- ordered Mg0.5Cd0.5Se (space group P-4m2): RPA@r²SCAN mixing enthalpy with respect to F-43m MgSe and F-43m CdSe 4.675 meV/atom